Computed values

Na2LiSc6Nb3N12 (Fmm2) was studied in sX-LDA (remark: doubtful: it includes the strain energy of another functional's geometry), where its enthalpy of mixing ΔH_mix from the Fmm2 end members LiSc2NbN4 and NaSc2NbN4 equals 0.089 meV atom⁻¹.